Calculated properties

compound  system  functional  remark  result
hydroxylated h-La2O3(0001) with 10.0 OH nm⁻²  O atom (in C6H19N3OTa; bonded to H and Ta, and to 2 La of the surface; donating an H bond to O) of the adsorbed product of the step O-Ta(NMe2)4* + H2O → O-Ta(NMe2)3(OH)* + HNMe2 (earlier: Ta(NMe2)5 binds at O-H and loses NMe2 as HNMe2), surface coverage 0.83 nm⁻²  r2SCAN ΔSCF on r2SCAN+rVV10 geometries  its lab check passed, but had no case like this; one of several forms of this termination; the surface is metastable, as it has a lower form; the substrate's O line converged slowly; the product may have lower forms  initial-state part of BE(O 1s) − BE(substrate O 1s) 1.48 eV
missing nitrogen atom near the interface of Al0.25Ga0.75N coherently grown on GaN(0001)  1.0 Å into the Al0.25Ga0.75N from interface 1, the Ga face, (0001), of GaN against Al0.25Ga0.75N, total charge +1, reaction: the N vacancy + H2 → 2 H on its cations  r²SCAN  one path at one site in one model; not checked against measurements  Ea (forward) 0.12 eV; back-reaction barrier, Eb,rev 1.95 eV; energy difference between final and initial states, E_f − Ei -1.83 eV